La4Cs4Se3STe4 in R3m by PET-OMAD-S (machine-learned potential) → polycrystalline shear modulus in the Voigt-Reuss-Hill approximation 13.18 GPa, aggregate Young's modulus Y (VRH) 34.19 GPa, elastic stiffness constant C11 43.12 GPa, elastic stiffness constant C12 17.46 GPa, elastic stiffness constant C13 20.10 GPa, elastic stiffness constant C33 53.09 GPa
MgZn7S4Se4 in P3m1, neutral interstitial Li atom, simulation box of 48 atoms by r²SCAN+D3(BJ) (remark: doubtful) → total spin magnetic moment of the cell 0.000 Bohr magnetons, largest atomic spin magnetic moment 0.000 Bohr magnetons
Mg2Ir2Si (100) in P4/mbm, 6.1 Å thick film by r²SCAN+SOC → surface energy σ 1.90 J/m²
NiWO4 in P2/c, Ru substituting for Ni, substitution level 1/4 by PBEsol+DMFT (remark: not the ground state) → largest local d moment surviving at long times in the paramagnet 1.864 Bohr magnetons, instantaneous d-shell moment (maximum over sites) 1.907 Bohr magnetons
KSrRhH6 (110) in F-43m, 5.4 Å thick film by mBEEF → electron affinity 1.32 eV
CsSnSb (110) in C2/m, 8.4 Å thick film by r2SCAN → electron affinity 3.15 eV
Sc3Pd2Zn (110) in P4/mmm, 9.3 Å thick film by r²SCAN+SOC (remark: doubtful: it includes the strain energy of another functional's geometry) → surface energy σ 1.35 J/m²
TaW2Mo2Si10 in I4/mmm, Sn substituting for Si (next to 5 Si, 1 Ta and 4 W), 10% Sn by PBEsol → density of states within about 0.4 eV of the Fermi energy 0.207 states/eV per atom
Zr3CrO in Cmcm by PBEsol → mean atomic volume 15.9 Å³ per atom
Mg3GaSn4 in Pmmm, neutral Sn on the Ga site, 32-atom cell, chemical potentials of the pure elements by PBEsol → defect formation enthalpy ΔH_f 0.10 eV
GaAlBAs3 in Cm, (010) surface, 5.6 Å film by r²SCAN+rVV10 → electron affinity 4.97 eV
Co2Pt4Ni3 (001) in C2/m, 12.8 Å thick film by EAM (force field) → surface energy σ 2.51 J/m²